Calculated properties

stannite Cu$_{2}$ZnSiTe$_{4}$ [I$\bar{4}$2m, tetragonal], +3% uniaxial strain along [110]; hybrid DFT (HSE06); calculated smallest direct gap: 0.991 eV [experimental value: unstrained Cu2ZnSiTe4 (stannite, I-42m): band gap = 1.47 eV (300 K, direct)]
VWSiC$_{3}$ [P3m1, trigonal]; hybrid DFT (HSE06) (remark: doubtful: it includes the strain energy of another functional's geometry); formation enthalpy: 0.2 eV per atom
MnCo7 [P-6m2]; DFT (PBEsol) (remark: doubtful); formation enthalpy: 0.0 eV per atom
orthorhombic ZnGeN2 [Pna21], +1.5% uniaxial strain along [100]; mBJ; hole effective mass (harmonic mean over directions): 0.637 m_0
V$_{4}$Fe$_{2}$NiPtSn$_{4}$ [I$\bar{4}$, tetragonal]; DFT (r2SCAN) (remark: doubtful); CBM effective mass: 1.85 m_0
La$_{7}$YO$_{12}$ [Pm, monoclinic]; DFT (r2SCAN); photon energy at which the absorption coefficient reaches 10 μm⁻¹: 4.561 eV; reflectance (589 nm): 14.44 %; real refractive index (589 nm): 2.226; optical constant k at λ = 589 nm: 0.000; real refractive index (193 nm): 2.491; optical constant k at λ = 193 nm: 1.123
CrSeS [P3m1, trigonal]; rev-vdW-DF2; elastic stiffness coefficient c$_{12}$: 38.55 GPa; elastic stiffness coefficient c$_{13}$: 26.82 GPa; elastic stiffness coefficient c$_{33}$: 50.96 GPa; elastic stiffness coefficient c$_{44}$: 20.62 GPa; maximum atom-resolved spin moment: 2.364 μ_B; polycrystalline Poisson's ratio ν (Hill average): 0.262
In4Al3P6Sb [R3m]; vdW-DF2; frequency of the lowest Γ-point optical mode (negative values denote imaginary frequencies): 31.42 1/cm